Simulation summary

At the OFR2 level, NiPd5InSn (space group Amm2) shows a density of states within about 0.4 eV of the Fermi energy of 0.736 states/eV per atom.

According to DFT-PBEsol, the C_S defect in La3Bi2S (space group P-3m1) (1 in every 4 substituted) has a density of states within about 0.4 eV of the Fermi energy of 0.353 states/eV per atom.

According to DFT-r2SCAN, Y2PdGa7 (space group C222) has a density of states within about 0.4 eV of the Fermi energy of 0.285 states/eV per atom.

At the HISS level, molybdenum (space group Im-3m) shows a density of states within about 0.4 eV of the Fermi energy of 0.416 states/eV per atom.

At the rVV10 level, Hf3VSe6Te2 (space group Pm) shows a density of states within about 0.4 eV of the Fermi energy of 0.415 states/eV per atom, a spin polarization ratio near the Fermi energy of 60.76 %, a GH of 19.65 GPa, an isotropic Young's modulus in the Voigt–Reuss–Hill (VRH) scheme of 49.36 GPa, a maximum local spin moment of 1.479 μB and a Poisson's ratio νH in the Hill approximation of 0.256.

According to DFT-PBEsol, SrZn2In (space group R3m) has a density of states within about 0.4 eV of the Fermi energy of 0.481 states/eV per atom.

At the r²SCAN+D3(BJ)-ATM level, the Cu_Zn defect in ordered Mg2.5Zn0.5Ag (space group Pbam) (1 in every 4 substituted) shows a density of states within about 0.4 eV of the Fermi energy of 0.278 states/eV per atom.

According to DFT (LDA), the Co_Rh defect in NbRhNi4 (space group F-43m) (1 in every 4 substituted) has a density of states within about 0.4 eV of the Fermi energy of 1.242 states/eV per atom, a spin polarization ratio near the Fermi energy of -14.23 %, a total spin moment ms of the cell of 2.502 μB and a maximum local spin moment of 1.345 μB.

According to r²SCAN+SOC, the P_N defect in MgTi4InN2 (space group P-6m2) (1 in every 8 substituted) has a density of states within about 0.4 eV of the Fermi energy of 0.542 states/eV per atom.

According to DFT-r2SCAN, SnZnGe2O6 (space group R3) has a density of states within about 0.4 eV of the Fermi energy of 0.115 states/eV per atom.

According to HISS, V6AlGe (space group Pm-3) has a density of states within about 0.4 eV of the Fermi energy of 0.678 states/eV per atom, a spin polarization ratio near the Fermi energy of -47.81 % and a maximum local spin moment of 0.363 μB.

According to OFR2, RuIrO4 (space group I4_1md) has a density of states within about 0.4 eV of the Fermi energy of 0.482 states/eV per atom.